Sr$_{2}$AlO$_{4}$ (I4/mmm, no. 139)
functional: HSE06
calculated bandgap energy: 0.00 eV

CaZn$_{2}$Cu$_{4}$ (I4/mmm, no. 139)
functional: HSE06
calculated bandgap energy: 0.00 eV

LiAgGa$_{2}$S$_{4}$ (I$\bar{4}$2m, no. 121), -1.2% biaxial strain in the (001) plane
functional: PBEsol
total energy per atom referenced to zero strain: 1.641 meV atom⁻¹
average in-plane stress (σ$_{xx}$ + σ$_{yy}$)/2 (tensile > 0): -1.052 GPa

TaW$_{2}$B$_{6}$ (R$\bar{3}$m, no. 166), -1% uniaxial strain along [11-20]
functional: PET-OMAD-S (machine-learned potential)
total energy per atom referenced to zero strain: 1.248 meV atom⁻¹
σ (uniaxial, tension positive): -4.538 GPa